Simulation summary

| compound | space group | case | theory | strain energy per atom [meV atom⁻¹] | uniaxial tensile stress (negative in compression) [GPa] |
|---|---|---|---|---|---|
| Co5Cu | P-62m | +3.6% uniaxial strain along [1-100] | PET-OMat-S (machine-learned potential) | 8.042 | 5.887 |